DFT results

1. MgAuAl2 (space group Cmcm, No. 63): r²SCAN net spin moment 0.00 μB per atom
2. GeWO5 (space group P212121, No. 19): r2SCAN+rVV10 net spin moment 0.00 μB per atom
3. Mn6Fe (space group I4/mmm): r²SCAN net spin moment 0.00 μB per atom
4. Fe2MoO5 (space group P21/m, No. 11): r2SCAN+U net spin moment 0.00 μB per atom
5. ScInN (space group P4/nmm, No. 129): r²SCAN net spin moment 0.00 μB per atom
6. Ti3V2Co2B12 (space group Immm): r²SCAN net spin moment 0.00 μB per atom
7. Fe4GaSb3 (space group P63/mmc, No. 194): r²SCAN (remark: the magnetic order is undecided) net spin moment 0.01 μB per atom
8. Ag2Hg2GeO5 (space group P2/c, No. 13): r2SCAN+rVV10 net spin moment 0.00 μB per atom
9. NiHfTe4 (space group P31m): r2SCAN+rVV10 net spin moment 0.00 μB per atom
10. V9GaSn2 (space group P-3c1): r²SCAN net spin moment 0.00 μB per atom
11. SrZnTe2 (space group Pnma): r²SCAN net spin moment 0.00 μB per atom
12. TbFeC (space group P42/mmc): r²SCAN (remark: 4f moments left out) net spin moment 0.00 μB per atom
13. Zn2Fe2Tc2O9 (space group P-3c1, No. 165): r²SCAN net spin moment 0.00 μB per atom
14. Mn4SiO10 (space group P42/m): r2SCAN+U net spin moment 0.00 μB per atom
15. Y6Co3Ni (space group Pmn21, No. 31): r²SCAN net spin moment 0.00 μB per atom
16. Al2Ti3O5 (space group P21/m, No. 11): r2SCAN+U net spin moment 0.00 μB per atom
17. In2GeO2 (space group C2/m, No. 12): r²SCAN net spin moment 0.00 μB per atom
18. YMg2Pt (space group Cmcm, No. 63): revTPSS net spin moment 0.00 μB per atom
19. Mn3Se2S (space group Pmmn): r2SCAN+rVV10 net spin moment 0.00 μB per atom
20. SrMnGe (space group P4/mmm, No. 123): r²SCAN net spin moment 0.00 μB per atom
21. Au2UTe6 (space group C2/m, No. 12): r2SCAN+rVV10 (remark: the magnetic order is undecided) net spin moment 0.27 μB per atom
22. NaAg2F6 (space group C2/c, No. 15): HSE net spin moment 0.00 μB per atom
23. spinel zinc chromite: r2SCAN+U net spin moment 0.00 μB per atom
24. Si3As2Se3 (space group P-1, No. 2): r2SCAN+rVV10 net spin moment 0.00 μB per atom